DFT results

compound & case & functional & remark & result \\
\hline
parallel bilayer of GaSe-type InS on ZrSe2 with its upper layer shifted 5/12 of the cell's long diagonal from AbC CaaC stacking & sites lettered bottom to top, anions in capitals, strained to a common lattice, AbC AbbA at 1/3 & r²SCAN+rVV10 & not checked against measurements & energy relative to AbC AbbA stacking 11.56 meV per unit cell; interlayer spacing between the facing atomic planes 3.121 Å; electrostatic potential step (vacuum above minus below) 7.2 mV \\
a bilayer of GaSe-type Ga2SSe (Se-Ga-Ga-S from the bottom) on PtSe2 in AbC CaaC stacking & sites lettered from the bottom, anions in capitals, strained to a common lattice & HSE06-D3(BJ) on r²SCAN+rVV10 geometries & not checked against measurements; sensitive to the layer spacing, which this method didn't relax & energy relative to AbC AbbA stacking 127.48 meV per unit cell \\
bilayer of GaSe-type Ga2SSe (Se-Ga-Ga-S from the bottom) on HfS2 with its upper layer shifted 7/12 of the cell's long diagonal from AbC CaaC stacking & sites lettered bottom to top, anions in capitals, strained to a common lattice, AbC AbbA at 1/3 & r²SCAN+rVV10 & not checked against measurements & energy relative to AbC AbbA stacking 13.81 meV per unit cell; interlayer spacing between the facing atomic planes 3.277 Å; electrostatic potential step (vacuum above minus below) -180.7 mV \\
AbC–BccB-stacked parallel van der Waals heterobilayer of GaSe-type AlSe on SnS$_2$ & registry given bottom first, anions in caps, strained to a shared lattice constant a & r²SCAN+rVV10 & not checked against measurements & energy relative to AbC AbbA stacking -1.25 meV per unit cell; interlayer spacing between the facing atomic planes 3.219 Å; electrostatic potential step (vacuum above minus below) 88.4 mV; interlayer shear mode of rigid layers 16.4 cm-1; interlayer breathing mode of rigid layers 31.0 cm-1; electron transfer from the lower layer to the upper -2.79 ×10¹² cm⁻² \\